According to DFT-r2SCAN, the (1 1 1) surface plane of TaN (Fm-3m, no. 225) (17.8 Å slab, cut between atomic planes 1.27 Å apart, with Ta outermost on one side and N on the other, reconstructed in a cell of 3.11 × 5.38 Å, on the side cut with Ta outermost, for the Ta atom 0.81 Å below the outermost atom) (remark: in r2SCAN the structure is unstable, or nearly so, even before it's strained; may depend on the slab's thickness; the slab may have begun to change phase, so it may depend on the thickness; the clean faces are a reconstruction, which may need heat to form; the slab has begun to turn into another phase) has a net Bader charge of 1.35 e and a minimum Ta-N distance of 1.999 Å. According to DFT-r2SCAN, the (0001) surface plane of MoC (P-6m2, no. 187) (WC-structured slab, 16.9 Å thick, cut with steps, 5.82 by 5.82 Å periodic cell, inter-axis angle 60°, on one of the two faces, the Mo atom 1.41 Å below the topmost atom) has a net Bader charge of 1.05 e and a minimum Mo-C distance of 2.122 Å. According to DFT-r2SCAN, the (0 1 0) surface plane of ZrSi2 (Cmcm, no. 63) (C49 structure, axes c < a < b, 22.3 Å slab, with a stepped cut in a cell of 3.67 × 7.37 Å, on one of the slab's two faces, for the Zr atom 1.40 Å below the outermost atom) has a net Bader charge of 1.41 e and a minimum Zr-Si distance of 2.679 Å.